{"formula": "Mo(110)-(2×1) with 0.5 ML of O in threefold hollow sites", "case": "Cl atom (bonded to 3 Mo of the surface) of reacted BCl3 (split into BCl2 (on Mo and O) and Cl (on Mo)), 0.89 nm⁻² coverage", "xc": "r2SCAN ΔSCF on r2SCAN+rVV10 geometries", "remark": "its lab check passed, but had no case like this; other products may be lower", "Cl 2p3/2 core-electron binding energy (CEBE) from EF on a scale anchored to one measured line [eV]": 198.92}
{"formula": "bare Si(111), with adatoms and rest atoms (2×2)", "case": "Cl atom (in Cl3Hf; bonded to Hf; one of 3 alike) of reacted HfCl4 (split into Cl3Hf (on Si) and Cl (on Si)), coverage 0.65 per nm²", "xc": "PBEsol ΔSCF on r2SCAN+rVV10 geometries", "remark": "its lab check passed, but had no case like this; the real surface's full reconstruction is left out; other products may be lower", "Cl 2p3/2 XPS peak position on a binding-energy scale zeroed at the adsorbate-free surface's vacuum level and calibrated with one measured line [eV]": 203.42}
{"formula": "Ir(111) with one fcc-bound O atom per four top-layer Ir atoms (2×2 periodicity)", "case": "Cl atom (bonded to Si, and to Ir of the surface; one of 2 alike) of intact adsorbed SiHCl3, 0.98 nm⁻² coverage", "xc": "PBEsol ΔSCF on r2SCAN+rVV10 geometries", "remark": "its lab check passed, but had no case like this; partly dissociated, with a bond stretched by over 18%; at best metastable, as a reacted form is lower", "Cl 2p3/2 core-electron binding energy (CEBE) from EF on a scale anchored to one measured line [eV]": 198.16}
{"formula": "O(2×2)/Ru(0001) surface with hcp-site O at 1/4 ML coverage", "case": "Cl atom (in Cl3MoO; bonded to Mo) of reacted MoOCl4 (split into Cl3MoO (on O and Ru) and Cl (on Ru)), 0.99 nm⁻² coverage", "xc": "r2SCAN ΔSCF on r2SCAN+rVV10 geometries", "remark": "its lab check passed, but had no case like this; other products may be lower", "Cl 2p3/2 core-electron binding energy (CEBE) from EF on a scale anchored to one measured line [eV]": 197.41}
{"formula": "hydroxylated (0001) surface of α-Al2O3 with a bridging OH density of 15.3 nm⁻²", "case": "Cl atom (in ClHSi; bonded to Si) of the adsorbed product of the step O-H* + O-SiHCl2* → (O)2SiHCl* + HCl (earlier: SiHCl3 binds at O-H and loses Cl as HCl), 0.73 nm⁻² coverage", "xc": "HSE06 ΔSCF on r2SCAN+rVV10 geometries", "remark": "its lab check passed, but had no case like this; the product may have lower forms", "Cl 2p3/2 XPS peak position on a binding-energy scale zeroed at the adsorbate-free surface's vacuum level and calibrated with one measured line [eV]": 203.50}
{"formula": "(101) face of alpha-cristobalite (SiO2) bearing 4.9 chlorine atoms per square nanometer", "case": "surface Cl atom (bonded to O of the adsorbate; 0.3 Å above the adsorbate-free surface's top heavy atom) beside reacted atomic O (turned into ClO (with Cl from the slab, on Si)), 0.61 nm⁻² coverage", "xc": "r2SCAN ΔSCF on r2SCAN+rVV10 geometries", "remark": "its lab check passed, but had no case like this; other products may be lower; less sure, as electrons probably drifted into a level that the hole pulls down", "Cl 2p3/2 XPS peak position on a binding-energy scale zeroed at the adsorbate-free surface's vacuum level and calibrated with one measured line [eV]": 207.05}
{"formula": "hydroxylated monoclinic HfO2(-111), with 2.3 terminal OH and 2.3 bridging OH per nm²", "case": "Cl atom (bonded to Hf, and to Hf of the surface; accepting an H bond from O; one of 2 alike) of intact adsorbed HfCl4, coverage 0.76 per nm²", "xc": "r2SCAN ΔSCF on r2SCAN+rVV10 geometries", "remark": "its lab check passed, but had no case like this; partly dissociated, with a bond stretched by over 18%; at best metastable, as a reacted form is lower; a bond of the surface opens", "Cl 2p3/2 XPS peak position on a binding-energy scale zeroed at the adsorbate-free surface's vacuum level and calibrated with one measured line [eV]": 203.74}
{"formula": "amorphous InGaZnO4 with 6.9 OH per nm²", "case": "Cl atom (in Cl2Hf; bonded to Hf; one of 2 alike) of the adsorbed product of the step O-H* + O-HfCl3* → (O)2HfCl2* + HCl (earlier: HfCl4 binds at O-H and loses Cl as HCl), coverage 0.86 per nm²", "xc": "PBEsol ΔSCF on r2SCAN+rVV10 geometries", "remark": "its lab check passed, but had no case like this; one small patch, and a learned potential made the glass; the surface is metastable, as it has a lower form; the product may have lower forms", "Cl 2p3/2 XPS peak position on a binding-energy scale zeroed at the adsorbate-free surface's vacuum level and calibrated with one measured line [eV]": 203.51}